Task: estimate the HSE06-D3(BJ)//r2SCAN+rVV10 result for the reaction O-H* + MoO2Cl2 → O-MoO2Cl* + HCl at a full inhibitor layer of 1,3-dimethylimidazol-2-ylidene (bound by IMe + H* → C5H9N2*; 0.7 per nm²) on amorphous SiO2 with 4.1 OH per nm² (1.45 nm² cell) (remark: not checked against measurements; one patch of a glass that a learned potential made; the slab has a lower form).
Answer: apparent activation energy relative to the separated reactants -0.28 eV, barrier height measured from the adsorbed state 1.27 eV and ΔE_rxn (separated reactants → adsorbed products) -0.43 eV

Q: What does r2SCAN+rVV10 give for the reaction Mo(CO)6 → Mo(CO)5* + CO at a full inhibitor layer of 1,2,4-triazole (bound by triazole + NH2* → C2H2N3* + NH3; 3.4 per nm²), less one molecule per cell, on amorphous Si₃N₄ with 4.3 NH₂ and 4.3 NH per 100 Å² of surface (1.16 nm² supercell) (remark: not checked against measurements; its edge-sharing tetrahedra may be unusually reactive; one patch of a glass that a learned potential made; the slab has a lower form)?
A: The apparent activation energy relative to the separated reactants is 0.91 eV, the barrier height measured from the adsorbed state is 1.63 eV, the inhibitor-induced shift in transition-state energy (inhibited minus uninhibited surface, each at its best site) is 0.37 eV, the ΔE_rxn (separated reactants → adsorbed products) is 0.26 eV and the reaction energy from the separated reactants to the separated products is 0.38 eV.